nickel gallium phosphide (Ni<sub>7</sub>GaP<sub>2</sub>) in I4/mmm, (100)-oriented surface, 7.2 Å thick film
functional: optPBE-vdW
electronic density of states near the Fermi level (within about 0.2 eV): 0.643 states/eV per atom

AgAuCuSn intermetallic in P2<sub>1</sub>/m, (100)-oriented surface, 10.2 Å thick film
functional: DFT (r2SCAN)
specific surface energy: 0.62 J/m2

Nb2Mn3Pt in R-3m, neutral Mn-on-Nb antisite, 24-atom cell, from the pure elements
functional: DFT (PBEsol)
E<sub>form</sub>: 1.14 eV

ordered Cd<sub>0.4</sub>Zn<sub>0.6</sub>S<sub>0.4</sub>Se<sub>0.6</sub> in Cm, neutral zinc vacancy defect (Vac<sub>Zn</sub>) (next to 3 S and 1 Se), 30 atoms/cell
functional: DFT-LDA
remark: doubtful: the moment doesn't fit the electron count, so bands are partly filled on this k-mesh
theoretical widest band gap in the vicinity of the Fermi level: 0.891 eV
theoretical electronic gap between occupied and empty levels: 0.000 eV

Sc3In2AlN6 in P2/m, neutral In vacancy, 24-atom cell
functional: BEEF-vdW
remark: doubtful: the moment doesn't fit the electron count, so bands are partly filled on this k-mesh
theoretical widest band gap in the vicinity of the Fermi level: 0.747 eV
theoretical electronic gap between occupied and empty levels: 0.000 eV

ordered SnSi<sub>1.5</sub>Ge<sub>1.5</sub>C(100) slab in I-4m2, 5.6 Å thick film
functional: DFT (r2SCAN)
remark: doubtful: the cells may differ in a second way, such as a distortion that only some of them made, so their differences needn't come from the stated change
work function Φ: 4.88 eV

D022 vanadium trialuminide, calcium-on-vanadium substitution (Ca<sub>V</sub>), 1/9 substitution
functional: DFT (PBEsol)
substitution energy: 1.96 eV

RaGa2Br6, neutral Ra vacancy in a sheet, 36-atom cell
functional: DFT (PBEsol)
distance between the outermost atomic planes: 4.360 Å
average nearest-neighbor outward relaxation at the defect site: 0.532 Å
maximum host-atom displacement: 0.933 Å

Ba<sub>2</sub>Sr<sub>8</sub>Mg intermetallic in C2/m
functional: HSEsol
electronic density of states near the Fermi level (within about 0.4 eV): 1.169 states/eV per atom

2H-barium nickel trioxide
functional: hybrid DFT (HSE06)
theoretical widest band gap in the vicinity of the Fermi level: 3.171 eV
theoretical electronic gap between occupied and empty levels: 3.171 eV

MgAsSe3 in R-3
functional: r2SCAN+D3(BJ)
theoretical band gap: 1.76 eV

barium silver silicide (Ba<sub>2</sub>AgSi) in R3m, (11-20)-oriented surface, 9.1 Å thick film
functional: BEEF-vdW
work function Φ: 2.76 eV

spinel Mg<sub>2</sub>VO<sub>4</sub>, silver-on-vanadium substitution (Ag<sub>V</sub>), 1/4 substitution
functional: DFT (PBEsol)
electronic density of states near the Fermi level (within about 0.4 eV): 0.367 states/eV per atom
maximum atom-resolved spin moment: 0.256 μB

LaY<sub>3</sub>PtCu<sub>3</sub> intermetallic in Pmm2
functional: DFT (PBEsol)
mean atomic volume: 21.8 Å³ per atom

WNiAl<sub>2</sub> intermetallic in Fm-3m, manganese-on-nickel substitution (Mn<sub>Ni</sub>), Mn doping level: 25%
functional: WC
electronic density of states near the Fermi level (within about 0.4 eV): 0.774 states/eV per atom
electron spin polarization in an energy window around E<sub>F</sub>: -5.73 %
maximum atom-resolved spin moment: 3.075 μB

ordered PtS<sub>0.75</sub>Se<sub>1.25</sub>, bismuth-on-platinum substitution (Bi<sub>Pt</sub>) (site 4 of 4) in a sheet, Bi doping level: 12.5%
functional: DFT (PBEsol)
remark: doubtful
total magnetization of the cell: 0.333 μB
maximum atom-resolved spin moment: 0.038 μB

YbAu<sub>4</sub> intermetallic in C2/m
functional: MS-B86bl
electronic density of states near the Fermi level (within about 0.4 eV): 0.307 states/eV per atom

chalcopyrite cadmium silicon diarsenide in I-42d
functional: hybrid DFT (HSE06)
density: 5.037 g/cm3
mean nearest-neighbour distance: 2.435 Å
a: 5.914 Å
lattice parameter c: 10.95 Å
average bond length from Cd to its 4 closest atoms: 2.651 Å
experiment: density = 5.12 g/cm³ (chalcopyrite, from lattice constants), a = 5.884, c = 10.882 Å (chalcopyrite, 298 K)

Mg2LaSi2 in I4/mmm, neutral La-on-Mg antisite, 25-atom cell
functional: hybrid DFT (HSE06)
electronic density of states near the Fermi level (within about 0.4 eV): 0.377 states/eV per atom

La2CuSi in R3m, (11-20) surface, 4.2 Å film
functional: DFT (PBEsol)
work function Φ: 2.91 eV

MgPt6Bi in P4/mmm, Co substituting for Pt (next to 4 Mg and 8 Pt), 1 in 24
functional: MACE-MPA-0 (machine-learned potential)
substitution energy: 0.67 eV

Mn<sub>3</sub>Al<sub>10</sub> intermetallic in P6<sub>3</sub>/mmc, zinc-on-manganese substitution (Zn<sub>Mn</sub>), 1/6 substitution
functional: PBEsol+DMFT
largest local d moment surviving at long times in the paramagnet: 0.789 μB
maximum instantaneous local moment of a d shell: 2.049 μB

lanthanum cobalt carbide (LaCoC<sub>2</sub>) in Cc, (010)-oriented surface, 13.5 Å thick film
functional: DFT (PBEsol)
ionization potential: 3.00 eV

hexagonal gadolinium(III) hydride in P-3c1, neutral hydrogen vacancy defect (Vac<sub>H</sub>) (9-fold site), 24 atoms/cell
functional: HISS
remark: doubtful
electron spin polarization in an energy window around E<sub>F</sub>: 88.56 %

cesium rubidium palladium selenide (CsRbPdSe<sub>2</sub>) in C2/m
functional: r2SCAN+SOC
mean atomic volume: 31.3 Å³ per atom

Sc3HfCo4 in Pmmm
functional: DFT (PBEsol)
electronic density of states near the Fermi level (within about 0.4 eV): 0.570 states/eV per atom
electron spin polarization in an energy window around E<sub>F</sub>: 16.83 %
maximum atom-resolved spin moment: 0.500 μB

MoCu intermetallic in P4/mmm, (110)-oriented surface, 5.4 Å thick film
functional: DFT (PBEsol)
work function Φ: 4.36 eV

YSc<sub>3</sub>GeBiTe<sub>2</sub> in Pm
functional: DFT (r2SCAN)
density: 6.061 g/cm3
mean nearest-neighbour distance: 2.853 Å
a: 7.264 Å
cell length b: 4.174 Å
lattice parameter c: 7.264 Å
lattice parameter β (conventional cell): 108.9 degrees

In<sub>4</sub>NAs<sub>3</sub> in Amm2, sulfur-on-arsenic substitution (S<sub>As</sub>) (site 1 of 2), 1/12 substitution
functional: r2SCAN+rVV10
remark: doubtful: it includes the strain energy of another functional's geometry
substitution energy: -1.22 eV

PdAu<sub>3</sub>Cu<sub>4</sub>Sn<sub>4</sub> intermetallic in I4mm
functional: DFT-LDA
remark: doubtful: it includes the strain energy of another functional's geometry
ΔE<sub>f</sub>: -0.13 eV atom⁻¹

CdSe (cadmium(II) selenide) in Fm-3m, ruthenium-on-cadmium substitution (Ru<sub>Cd</sub>), Ru doping level: 12.5%
functional: DFT (r2SCAN)
a: 5.615 Å
⟨d<sub>NN</sub>⟩ (dopant site, 6-fold coordination): 2.616 Å
lattice volume change on a per-atom basis: -3.649 %

Cu3Au-type MnNi<sub>3</sub>, palladium-on-nickel substitution (Pd<sub>Ni</sub>), 1/24 substitution
functional: DFT (PBEsol)
electronic density of states near the Fermi level (within about 0.4 eV): 1.143 states/eV per atom
electron spin polarization in an energy window around E<sub>F</sub>: 15.76 %
total magnetization of the cell: 37.16 μB
maximum atom-resolved spin moment: 3.112 μB